Calculated properties

film of Ta$_{2}$B on Ga$_{2}$AsP(110) by r²SCAN with HSE06 band edges (remark: this method failed its lab check) => Schottky barrier to the conduction band 0.94 eV, Schottky barrier to the valence band 0.87 eV